Calculated properties

## [Y(H₃SiO₄)₂(H₂O)₆]⁺ dissolved in water, dodecahedral, singlet, ligand bound by 2 O, protonated at O ×6; ligand, in any protonation state: silicate
B3LYP-D4/C-PCM with 12 explicit outer waters results
mean Y–O_ligand bond distance: 2.234 angstrom
mean Y–O(H2O) bond length: 2.501 angstrom
number of solute–outer water hydrogen bonds with the solute as donor: 13
number of hydrogen bonds donated to the solute by outer-shell water molecules: 7